Computed values

compound  space group  system  theory  remark  lanthanum-139 principal hyperfine constant closest to zero [MHz]  lanthanum-139 principal hyperfine constant A$_2$ (second largest in magnitude) [MHz]  lanthanum-139 principal hyperfine constant A$_{zz}$ (largest in magnitude) [MHz]
hexagonal lanthanum oxide  P$\bar{3}$m1  Y–O complex (Y$_\text{La}$–O$_\text{i}$), charge -1, spin 1/2, about Cs symmetry, nucleus: La with 7 O at 2.35 to 2.73 Å, 3.93 Å from the atom with the most spin  HSE06  this charge is never the stable one; the isotropic part lacks core polarization  12.3  12.8  44.1